monoclinic ordered Si₀.₅Ge₂.₅N₄ (Pm, monoclinic), neutral Si antisite on the Ge site (SiGe) (site 5 of 5), 28-atom supercell, elemental reference states | r²SCAN | E_form: -2.6 eV